DFT results

Calculations on a neutral Cr vacancy defect (VCr) in cubic Cr<sub>4</sub>SnSe<sub>8</sub> in F-43m (26-atom cell, from the pure elements) with r2SCAN meta-GGA yield an E<sub>form</sub> of 3.4 eV.
With DFT-LDA, we obtain for a neutral Si-on-Sn antisite (next to 4 Ge) in SnGe4Si in Pm (24-atom cell, from the pure elements) (remark: doubtful: it includes the strain energy of another functional's geometry) an E<sub>form</sub> of 0.1 eV.